Calculated properties

compound & symmetry & system & theory & remark & result \\
\hline
TaSn3Se8 & - & two-dimensional structure, both in-plane lattice constants changed by +3% & r²SCAN & doubtful & density of states within about 0.2 eV of the Fermi level 0.254 states/eV per atom \\
MnFe2Pt4Co5 & Pmmm & - & SevenNet-l3i5 (machine-learned potential) & - & bulk modulus 212 GPa \\
YIn2GaO6 & R3 & [1-100] axis strained uniaxially by +2% & GGA-PBE & - & volume 13 Å³ per atom \\
CdZnGa4O8 & F-43m & - & GGA-PBEsol & - & volume 11 Å³ per atom \\
Pt5SSe6Te3 & P3m1 & +1% (0001) biaxial strain & r²SCAN+D3(BJ) & - & density of states within about 0.4 eV of the Fermi level 0.320 states/eV per atom; energy relative to the unstrained cell 2.109 meV/atom; mean in-plane stress, positive in tension 1.254 GPa \\
Ge5STe4 & Cm & -1.2% (001) biaxial strain & GLLB-SC & - & mean electron effective mass 0.28 electron masses \\
PbTiO3 & R3m & [0001] axis strained uniaxially by +2% & MACE-MPA-0 (machine-learned potential) & - & energy relative to the unstrained cell 2.569 meV/atom; uniaxial stress, positive in tension 3.111 GPa \\
YInGaN3 & C2/m & under 6 GPa pressure & GGA-PBEsol & - & lattice constant a 14.02 Å; lattice constant b 3.279 Å; lattice constant c 6.416 Å; density 7.326 g/cm³; mean distance to the nearest neighbour 2.168 Å; shortest distance from N to its first shell of neighbours 2.120 Å \\